crystal  symmetry  theory  result
ordered Ag3In0.5Al0.5  P4/mmm, #123  r²SCAN  electrons per atom (filled shells, Al 3p) 2.6; band centre from the Fermi level (filled shells, Al 3p) -3.48 eV
BaZn2  C2/m, #12  r²SCAN  electrons per atom (filled shells, Ba 5p) 6.0; band centre from the Fermi level (filled shells, Ba 5p) -14.13 eV; electrons per atom (filled shells, Zn 3d) 10; band centre from the Fermi level (filled shells, Zn 3d) -7.28 eV
La4RuTe3  P2/c, #13  r²SCAN+rVV10  electrons per atom (filled shells, La 5d) 2.0; band centre from the Fermi level (filled shells, La 5d) -2.63 eV; electrons per atom (filled shells, La 4f) 0.2; band centre from the Fermi level (filled shells, La 4f) -2.15 eV; electrons per atom (filled shells, Ru 4d) 7.4; band centre from the Fermi level (filled shells, Ru 4d) -2.08 eV
CrRuRh6  P4/mmm, #123  r²SCAN  electrons per atom (filled shells, Cr 3d) 4.9; band centre from the Fermi level (filled shells, Cr 3d) -2.17 eV; electrons per atom (filled shells, Ru 4d) 7.1; band centre from the Fermi level (filled shells, Ru 4d) -3.12 eV; electrons per atom (filled shells, Rh 4d) 8.2; band centre from the Fermi level (filled shells, Rh 4d) -3.17 eV
SrHfPt  P4/nmm, #129  r²SCAN  electrons per atom (filled shells, Hf 5d) 3.2; band centre from the Fermi level (filled shells, Hf 5d) -2.36 eV; electrons per atom (filled shells, Pt 5d) 8.9; band centre from the Fermi level (filled shells, Pt 5d) -3.98 eV
ZrPdGa2  Pnma, #62  r²SCAN  electrons per atom (filled shells, Ga 4p) 2.3; band centre from the Fermi level (filled shells, Ga 4p) -3.63 eV
ordered Cd0.5Zn0.5Te0.5Se0.5  R3m, #160  r²SCAN+rVV10  electrons per atom (filled shells, Cd 4d) 10; band centre from the valence band top (filled shells, Cd 4d) -8.63 eV; electrons per atom (filled shells, Zn 3d) 10; band centre from the valence band top (filled shells, Zn 3d) -7.26 eV; electrons per atom (filled shells, Te 5s) 1.9; band centre from the valence band top (filled shells, Te 5s) -11.16 eV
NiIn2TiO6  R3, #146  r²SCAN+U  electrons per atom (filled shells, Ni 3d) 8.2; band centre from the valence band top (filled shells, Ni 3d) -2.36 eV; electrons per atom (filled shells, In 5s) 0.5; band centre from the valence band top (filled shells, In 5s) -5.05 eV; electrons per atom (filled shells, In 5p) 0.7; band centre from the valence band top (filled shells, In 5p) -3.51 eV
InSb (indium antimonide)  P42/mnm, #136  r²SCAN+rVV10  electrons per atom (filled shells, In 5s) 1.1; band centre from the valence band top (filled shells, In 5s) -5.85 eV; electrons per atom (filled shells, In 5p) 1.8; electrons per atom (filled shells, Sb 5s) 1.5; band centre from the valence band top (filled shells, Sb 5s) -9.27 eV; electrons per atom (filled shells, Sb 5p) 3.5
MnPd3  Fm-3m, #225  r²SCAN  electrons per atom (filled shells, Mn 3d) 5.4; band centre from the Fermi level (filled shells, Mn 3d) -3.08 eV; electrons per atom (filled shells, Pd 4d) 9.4; band centre from the Fermi level (filled shells, Pd 4d) -2.53 eV
NaSrBO3 (sodium strontium orthoborate)  P21/c, #14  r²SCAN  electrons per atom (filled shells, B 2p) 1.1; band centre from the valence band top (filled shells, B 2p) -3.99 eV; electrons per atom (filled shells, O 2p) 5.1; band centre from the valence band top (filled shells, O 2p) -2.29 eV
NiPtPoO6  P42nm, #102  r²SCAN+U  electrons per atom (filled shells, Ni 3d) 8.1; band centre from the Fermi level (filled shells, Ni 3d) -3.03 eV; electrons per atom (filled shells, Pt 5d) 7.4; band centre from the Fermi level (filled shells, Pt 5d) -4.04 eV; electrons per atom (filled shells, Po 6p) 1.4; band centre from the Fermi level (filled shells, Po 6p) -5.73 eV
SrLaI2Br2  C2/c, #15  r²SCAN+rVV10  electrons per atom (filled shells, La 5d) 2.0; band centre from the Fermi level (filled shells, La 5d) -3.96 eV; electrons per atom (filled shells, La 4f) 0.2; band centre from the Fermi level (filled shells, La 4f) -2.89 eV; electrons per atom (filled shells, I 5p) 5.5; band centre from the Fermi level (filled shells, I 5p) -5.09 eV
Cu6AgGa  P-6m2, #187  r²SCAN  electrons per atom (filled shells, Cu 3d) 9.8; band centre from the Fermi level (filled shells, Cu 3d) -3.04 eV; electrons per atom (filled shells, Ag 4d) 9.8; band centre from the Fermi level (filled shells, Ag 4d) -5.45 eV; electrons per atom (filled shells, Ga 4s) 1.4; band centre from the Fermi level (filled shells, Ga 4s) -7.01 eV
K3NaCr2Br9  P-3m1, #164  r²SCAN+U+rVV10  electrons per atom (filled shells, K 3p) 6.0; band centre from the valence band top (filled shells, K 3p) -13.72 eV; electrons per atom (filled shells, Cr 3d) 4.6; band centre from the valence band top (filled shells, Cr 3d) -2.88 eV; electrons per atom (filled shells, Br 4p) 5.6; band centre from the valence band top (filled shells, Br 4p) -2.82 eV
Sr5Nb5O16  Pmn21  r²SCAN  electrons per atom (filled shells, Nb 4d) 2.7; band centre from the Fermi level (filled shells, Nb 4d) -6.21 eV; electrons per atom (filled shells, O 2p) 5.0; band centre from the Fermi level (filled shells, O 2p) -5.46 eV
Tl3PbZn2F9  P-3m1, #164  r²SCAN  electrons per atom (filled shells, Pb 6p) 0.7; band centre from the valence band top (filled shells, Pb 6p) -4.03 eV; electrons per atom (filled shells, Zn 3d) 10; band centre from the valence band top (filled shells, Zn 3d) -3.87 eV; electrons per atom (filled shells, F 2p) 5.7; band centre from the valence band top (filled shells, F 2p) -3.13 eV
GaSnAsO6  P-31c, #163  r²SCAN  electrons per atom (filled shells, O 2p) 5.0; band centre from the valence band top (filled shells, O 2p) -2.67 eV
Y4ON3  Pm-3m, #221  r²SCAN  electrons per atom (filled shells, Y 4d) 1.5; band centre from the Fermi level (filled shells, Y 4d) -3.78 eV; electrons per atom (filled shells, O 2p) 4.9; band centre from the Fermi level (filled shells, O 2p) -6.24 eV; electrons per atom (filled shells, N 2p) 4.2; band centre from the Fermi level (filled shells, N 2p) -3.63 eV
ScAg2In4  P4/mmm, #123  r²SCAN  electrons per atom (filled shells, Sc 3d) 2.1; band centre from the Fermi level (filled shells, Sc 3d) -1.65 eV; electrons per atom (filled shells, Ag 4d) 9.7; band centre from the Fermi level (filled shells, Ag 4d) -5.43 eV; electrons per atom (filled shells, In 5s) 1.2; band centre from the Fermi level (filled shells, In 5s) -5.71 eV
VMnAs2  Pnnm  r²SCAN  electrons per atom (filled shells, As 4p) 3.9; band centre from the Fermi level (filled shells, As 4p) -3.55 eV
C8H12CuN18O6  P-1  r²SCAN+rVV10  electrons per atom (filled shells, Cu 3d) 9.3; band centre from the valence band top (filled shells, Cu 3d) -2.23 eV; electrons per atom (filled shells, C 2p) 2.5; band centre from the valence band top (filled shells, C 2p) -5.50 eV; electrons per atom (filled shells, O 2p) 4.5; band centre from the valence band top (filled shells, O 2p) -3.30 eV
SrIr2SiAs  I4mm, #107  r²SCAN  electrons per atom (filled shells, As 4p) 3.7; band centre from the Fermi level (filled shells, As 4p) -4.98 eV
Pa8ZrS17  C2/m  r²SCAN  electrons per atom (filled shells, Pa 6d) 2.4; electrons per atom (filled shells, Pa 5f) 1.8; band centre from the Fermi level (filled shells, Pa 5f) -1.45 eV; electrons per atom (filled shells, Zr 4d) 2.7; electrons per atom (filled shells, S 3p) 4.4; band centre from the Fermi level (filled shells, S 3p) -4.09 eV
RuIrF6  R-3, #148  r²SCAN  electrons per atom (filled shells, Ru 4d) 6.0; band centre from the valence band top (filled shells, Ru 4d) -2.25 eV; electrons per atom (filled shells, Ir 5d) 6.9; band centre from the valence band top (filled shells, Ir 5d) -2.33 eV; electrons per atom (filled shells, F 2p) 5.5; band centre from the valence band top (filled shells, F 2p) -5.94 eV
IrF4 (iridium tetrafluoride)  Fdd2, #43  r²SCAN  electrons per atom (filled shells, Ir 5d) 6.5; band centre from the valence band top (filled shells, Ir 5d) -3.38 eV; electrons per atom (filled shells, F 2p) 5.5; band centre from the valence band top (filled shells, F 2p) -4.95 eV
La2Ni3P4  P-4m2, #115  r²SCAN  electrons per atom (filled shells, La 5d) 2.3; electrons per atom (filled shells, La 4f) 0.2; band centre from the Fermi level (filled shells, La 4f) -2.10 eV; electrons per atom (filled shells, Ni 3d) 8.9; band centre from the Fermi level (filled shells, Ni 3d) -2.14 eV; electrons per atom (filled shells, P 3p) 3.7
Zr5Al3C  P63/mcm, #193  r²SCAN  electrons per atom (filled shells, Zr 4d) 3.0; band centre from the Fermi level (filled shells, Zr 4d) -1.77 eV; electrons per atom (filled shells, Al 3p) 2.3; band centre from the Fermi level (filled shells, Al 3p) -1.82 eV; electrons per atom (filled shells, C 2p) 3.2; band centre from the Fermi level (filled shells, C 2p) -2.96 eV
BiFe2Si2O9  P1, #1  r²SCAN+U+rVV10  electrons per atom (filled shells, Bi 6s) 1.7; band centre from the valence band top (filled shells, Bi 6s) -8.20 eV; electrons per atom (filled shells, Bi 6p) 1.3; band centre from the valence band top (filled shells, Bi 6p) -3.36 eV; electrons per atom (filled shells, Fe 3d) 5.6; band centre from the valence band top (filled shells, Fe 3d) -5.55 eV
SrMoF5  C2/c, #15  r²SCAN+U  electrons per atom (filled shells, Mo 4d) 3.8; band centre from the valence band top (filled shells, Mo 4d) -2.56 eV; electrons per atom (filled shells, F 2p) 5.7; band centre from the valence band top (filled shells, F 2p) -4.34 eV
CrPd15Sn4  P4/mmm, #123  r²SCAN  electrons per atom (filled shells, Cr 3d) 4.8; band centre from the Fermi level (filled shells, Cr 3d) -1.84 eV; electrons per atom (filled shells, Pd 4d) 9.4; band centre from the Fermi level (filled shells, Pd 4d) -2.79 eV; electrons per atom (filled shells, Sn 5s) 1.4; band centre from the Fermi level (filled shells, Sn 5s) -7.67 eV
LiTlPb2Cl6  R3, #146  r²SCAN+rVV10  electrons per atom (filled shells, Cl 3p) 5.5; band centre from the valence band top (filled shells, Cl 3p) -2.08 eV